Q: What does r2SCAN give for NiCo₄S₈ [F-43m]?
A: The C11 is 128 GPa, the C12 is 47.8 GPa and the C44 is 44.1 GPa.

Q: What does r2SCAN give for Gd3(SeO3)4F [P63mc]?
A: The C11 is 95.1 GPa, the C12 is 34.3 GPa, the C13 is 30.1 GPa, the C33 is 97.3 GPa and the C44 is 29.5 GPa.

Task: estimate the r2SCAN result for MnAu4Zn3 [I4/mmm].
Answer: C11 189 GPa, C12 76.7 GPa, C13 126 GPa, C33 140 GPa, C44 54.9 GPa and C66 4.8 GPa

Task: estimate the r2SCAN result for GdNbO4 [P2/c].
Answer: C44 63.6 GPa, C55 59.4 GPa, C66 64.6 GPa, C15 19.7 GPa, C25 -0.5 GPa and C35 -2.5 GPa

Q: What does r2SCAN give for Sr₂LaTa₃O₁₁ [Immm]?
A: The C44 is 37.3 GPa, the C55 is 68.4 GPa and the C66 is 106 GPa.

Task: estimate the r2SCAN result for Ca₂IrPtZn [Imm2].
Answer: C11 153 GPa, C12 49.6 GPa, C13 93.2 GPa, C22 132 GPa, C23 49.7 GPa and C33 179 GPa

Q: What does r2SCAN+rVV10 give for La₃ScSb₅ [P6₃/mcm]?
A: The C11 is 115 GPa, the C12 is 46.2 GPa, the C13 is 32.2 GPa, the C33 is 121 GPa and the C44 is 34.8 GPa.

Q: What does r2SCAN+rVV10 give for Ba₃Sn₂Sb₂ [C2/m]?
A: The C44 is 36.0 GPa, the C55 is 19.9 GPa, the C66 is 9.4 GPa, the C15 is 15.1 GPa, the C25 is -3.4 GPa and the C35 is 1.1 GPa.

Task: estimate the r2SCAN result for RbCuPdSe5 [P21/m].
Answer: C44 7.6 GPa, C55 18.2 GPa, C66 16.3 GPa, C15 2.7 GPa, C25 7.3 GPa and C35 -3.4 GPa

Q: What does r2SCAN+rVV10 give for Cd(H₂PO₄)₂·2H₂O [P2₁/c]?
A: The C46 is -6.6 GPa.

Q: What does r2SCAN+rVV10 give for K₄CdP₂ [R-3m]?
A: The C11 is 32.9 GPa, the C12 is 11.5 GPa, the C13 is 8.8 GPa, the C33 is 44.5 GPa, the C44 is 5.5 GPa and the C14 is -1.6 GPa.

Task: estimate the r2SCAN result for ZrNiZn₂ [Cmcm].
Answer: C44 65.9 GPa, C55 99.7 GPa and C66 27.7 GPa

Task: estimate the r2SCAN result for In3Ga5O12 [Ia-3d].
Answer: C11 258 GPa, C12 124 GPa and C44 80.0 GPa

Task: estimate the r2SCAN result for Y₂Co₃Al₁₄ [P6₃/mmc].
Answer: C11 215 GPa, C12 69.4 GPa, C13 66.2 GPa, C33 222 GPa and C44 92.3 GPa

Task: estimate the r2SCAN+rVV10 result for Cu3(SeO3)2F2 [C2/m] (remark: elastically unstable).
Answer: C46 -17.6 GPa

Task: estimate the r2SCAN result for Dy₂NiSn₆ [Cmmm].
Answer: C11 140 GPa, C12 37.0 GPa, C13 60.2 GPa, C22 110 GPa, C23 36.6 GPa and C33 123 GPa

Q: What does r2SCAN+rVV10 give for PdPtSe₄ [P2/m]?
A: The C46 is -17.5 GPa.

Q: What does r2SCAN give for Ba₂SrF₈ [C2/m]?
A: The C44 is 35.3 GPa, the C55 is 29.6 GPa, the C66 is 20.3 GPa, the C15 is 2.8 GPa, the C25 is -9.2 GPa and the C35 is 11.3 GPa.

Task: estimate the r2SCAN result for Sr₅V₃O₁₂Br [P6₃/m].
Answer: C11 81.0 GPa, C12 16.7 GPa, C13 57.9 GPa, C33 144 GPa and C44 32.9 GPa

Q: What does r2SCAN+rVV10 give for C₉H₉Br₃N₂O₃ [P-1]?
A: The C11 is 41.7 GPa, the C12 is 13.6 GPa, the C13 is 7.4 GPa, the C22 is 23.8 GPa, the C23 is 8.4 GPa and the C33 is 14.2 GPa.

Task: estimate the r2SCAN result for La₂Mg₄PtAg [Amm2].
Answer: C11 74.2 GPa, C12 48.2 GPa, C13 29.9 GPa, C22 77.5 GPa, C23 46.5 GPa and C33 98.5 GPa

Q: What does r2SCAN give for La8PdGa2 [C2/m]?
A: The C11 is 49.3 GPa, the C12 is 31.7 GPa, the C13 is 25.9 GPa, the C22 is 66.1 GPa, the C23 is 37.7 GPa and the C33 is 54.9 GPa.

Task: estimate the r2SCAN+rVV10 result for TlSbSe₂ [P2₁/m].
Answer: C11 56.1 GPa, C12 36.2 GPa, C13 13.6 GPa, C22 73.7 GPa, C23 10.0 GPa and C33 50.2 GPa

Task: estimate the r2SCAN result for Sr₄Pt₃Au [Pmm2].
Answer: C44 31.1 GPa, C55 22.4 GPa and C66 32.3 GPa

Task: estimate the r2SCAN result for Sc4MnAg3 [P4/mmm].
Answer: C11 105 GPa, C12 62.4 GPa, C13 67.2 GPa, C33 114 GPa, C44 42.0 GPa and C66 45.1 GPa

Q: What does r2SCAN give for LiSrBS3 [Pnma]?
A: The C44 is 17.1 GPa, the C55 is 15.6 GPa and the C66 is 27.0 GPa.

Q: What does r2SCAN give for LaIn5 [Immm]?
A: The C11 is 77.1 GPa, the C12 is 43.7 GPa, the C13 is 44.8 GPa, the C22 is 77.5 GPa, the C23 is 31.1 GPa and the C33 is 70.5 GPa.

Task: estimate the r2SCAN result for BaCrSe2F [P21/m].
Answer: C44 41.5 GPa, C55 23.2 GPa, C66 28.2 GPa, C15 4.2 GPa, C25 2.6 GPa and C35 5.7 GPa

Task: estimate the r2SCAN result for Hf₄AuSi₄ [C2/m].
Answer: C11 318 GPa, C12 103 GPa, C13 80.7 GPa, C22 256 GPa, C23 124 GPa and C33 276 GPa

Task: estimate the r2SCAN+rVV10 result for C₉H₈O₄S [P-1].
Answer: C11 23.5 GPa, C12 8.8 GPa, C13 16.8 GPa, C22 33.0 GPa, C23 11.3 GPa and C33 26.1 GPa

Q: What does r2SCAN give for NiRuIn₂ [P4/mmm]?
A: The C11 is 269 GPa, the C12 is 78.7 GPa, the C13 is 130 GPa, the C33 is 227 GPa, the C44 is 94.9 GPa and the C66 is 27.2 GPa.

Task: estimate the r2SCAN+rVV10 result for Ba2GeSe2S2 [P21/m].
Answer: C44 20.4 GPa, C55 23.6 GPa, C66 14.2 GPa, C15 -15.3 GPa, C25 0.4 GPa and C35 4.3 GPa